Simulation summary

Calculations on Ag₃AsO₄ (P4̄3n, cubic) with HSE12s yield an electronic DOS in a window of about ±0.4 eV centered on the Fermi energy of 0.001 states/eV per atom.
Calculations on neutral N in an interstitial position (Nᵢ) in AsIrOY (P4/nmm, tetragonal) (32-atom supercell, elemental reference states) with GGA-PBEsol yield an energy of formation of 1.46 eV.
Calculations on the (100) surface of Cd₂HgS₃ (cadmium mercury sulfide) (Cmc2₁, orthorhombic) (12.4-Å-thick slab) with PBEsol+D3 yield a calculated band gap of 1.35 eV.
With r²SCAN, we obtain for the (11-20) surface of Hf2TaC2N (P3m1) (4.8 Å film) an average distance from each atom to its closest neighbor of 2.176 angstrom, a slab thickness between the outermost nuclei of 3.276 angstrom and a separation of the closest pair of atoms of 2.140 angstrom.
Calculations on the (110) surface of MnRh₅In₄ intermetallic (P4/mmm, tetragonal) (6.7-Å-thick slab) with HSE03 yield a net spin moment of 0.52 μB per atom.
Calculations on Ca2Mg6Y (P6/mmm) with GGA-PBEsol (remark: doubtful) yield an electronic DOS in a window of about ±0.2 eV centered on the Fermi energy of 0.843 states/eV per atom.
Calculations on Sn substituting for Sb in YCd2SbO6 (R3) (1 in 4) with GGA-PBEsol (remark: doubtful: the moment doesn't fit the electron count, so bands are partly filled on this k-mesh) yield a total spin moment ms of the cell of 0.873 Bohr magnetons and a maximum atom-resolved spin moment of 0.091 Bohr magnetons.
Calculations on neutral antisite Au on the Sn sublattice (Au(Sn)) in AuSnBi intermetallic (F4̄3m, cubic) (24 atoms/cell) with r²SCAN yield an electronic DOS in a window of about ±0.4 eV centered on the Fermi energy of 0.451 states/eV per atom.
Calculations on neutral antisite Se on the P sublattice (Se(P)) in Cu₃PSe₄ (P4̄3m, cubic) (32-atom supercell, elemental reference states) with OFR2 (remark: doubtful: it includes the strain energy of another functional's geometry) yield an energy of formation of 0.56 eV.
With MS0, we obtain for the (110) surface of LaGaSe₂ (lanthanum gallium selenide) (Pmc2₁, orthorhombic) (10.2-Å-thick slab) a calculated band gap of 1.07 eV.
Calculations on the (010) surface of Cd₂HgO₃ (cadmium mercury oxide) (Imm2, orthorhombic) (10.8-Å-thick slab) with r²SCAN yield an average distance from each atom to its closest neighbor of 2.154 angstrom, a slab thickness between the outermost nuclei of 9.231 angstrom and a separation of the closest pair of atoms of 2.083 angstrom.
Calculations on the (010) surface of V₅Si (vanadium silicide) (Cmmm, orthorhombic) (6.1-Å-thick slab) with GGA-PBEsol yield a calculated band gap of 0.00 eV.
With r2SCAN+D3(BJ), we obtain for the (101̄0) surface of Nb₂Cu₃Al intermetallic (P6₃/mmc, hexagonal) (4.3-Å-thick slab) (remark: doubtful) an electronic DOS in a window of about ±0.2 eV centered on the Fermi energy of 0.644 states/eV per atom.
Calculations on Co₂GeIr₂O₁₂Pb (P31m, trigonal) with DFT-LDA yield an electronic DOS in a window of about ±0.4 eV centered on the Fermi energy of 0.692 states/eV per atom and a maximum atom-resolved spin moment of 0.001 Bohr magnetons.
With r²SCAN, we obtain for the (112̄0) surface of TiCo₂Al₂ intermetallic (R3m, rhombohedral) (8.2-Å-thick slab) (remark: doubtful) a work function φ of 3.63 eV.
With HISS, we obtain for the (100) surface of Rh4Co5 (I4/mmm) (7.7 Å film) (remark: doubtful: it includes the strain energy of another functional's geometry) a surface energy of 2.08 J m⁻².